We ran WC on LaCo2Ge2 (space group I4/mmm, #139) and found that its density of states within about 0.2 eV of the Fermi level is 0.903 states/eV per atom. We ran PBEsol on Ta3Nb4 (space group I4/mmm) and found that its density of states within about 0.2 eV of the Fermi level is 1.472 states/eV per atom, its shear modulus (Hill average) is 51.43 GPa, its Young's modulus (Hill average) is 141.7 GPa, its elastic constant C11 is 278.6 GPa, its elastic constant C12 is 150.3 GPa and its elastic constant C13 is 150.5 GPa. When CuPt4Al5 (space group P4/m, #83) is calculated with LDA+SOC, the density of states within about 0.2 eV of the Fermi level is 0.329 states/eV per atom. We ran r2SCAN+SOC on V2Sn (space group I4/mmm, #139) (at 6 GPa) and found that its density of states within about 0.2 eV of the Fermi level is 0.624 states/eV per atom and its mean Fermi velocity is 3.386 10⁵ m/s.